First-principles data

| Crystal | Symmetry | System | Theory | Remark | Result |
|---|---|---|---|---|---|
| BiAsSe (110) surface | Pnma | 8.7 Å thick film | SevenNet-0 (machine-learned potential) | - | specific surface energy 0.1 J/m2 |
| WFe2Ni | I-4m2 | - | PBEsol+DMFT | - | long-time d-shell moment in the paramagnet (maximum over sites) 1.417 μB; largest instantaneous d-shell magnetic moment 2.159 μB; quasiparticle mass renormalisation 2.589 |
| HfTiAg$_{10}$ | I4/mmm | - | optB88-vdW | doubtful: it includes the strain energy of another functional's geometry | mixing energy relative to HfAg$_{5}$ and TiAg$_{5}$ in the P4/mmm structure -3.151 meV per atom |
| Cd2HfTiO6 | R3 | - | hybrid DFT (HSE06) | - | computed E$_{gap}$ 4.7 eV |
| TiAuZnGa | Pmmm | neutral Zn-on-Ga antisite, 32-atom cell | DFT (r2SCAN) | - | average displacement of first-nearest-neighbor atoms away from the defect site -0.014 angstrom; greatest distance moved by any host atom 0.043 angstrom |
| RhPt$_{5}$ | Cmmm | - | DFT-PBEsol | - | computed E$_{gap}$ 0.0 eV |
| Y$_{3}$IrPd$_{2}$Al$_{3}$ | P31m | Pt at the Pd position, 1 in every 6 substituted | hybrid DFT (HSE06) | doubtful: it includes the strain energy of another functional's geometry | substitutional energy -0.8 eV |
| Fe2PtPdNi8 | P4/mmm | neutral Ni-on-Pt antisite, 48-atom cell, from the pure elements | DFT (r2SCAN) | - | formation enthalpy 0.1 eV |